Computed values

amorphous InGaZnO4, H atom (of a hydroxyl; nearest O at 1.011 and 1.63 Å; its O has In at 2.10 Å (which has 5 O), Ga at 2.22 Å (5 O), In at 2.28 Å (7 O)) at interstitial H (charge -1; as a hydroxyl; nearest metals In at 2.4 Å, Zn at 2.5 Å, Ga at 2.6 Å, Zn at 2.9 Å and In at 3.0 Å) by r2SCAN (remark: such values missed their lab check, which had only other elements; a learned potential made the glass; the structure isn't a minimum in HSE06; it may ionize in a larger cell; metals trap two of the electrons, and in HSE06 such forms are almost never as stable as charge +1) → ²H C_Q 0.171 MHz, asymmetry ηQ of the quadrupole coupling tensor 0.12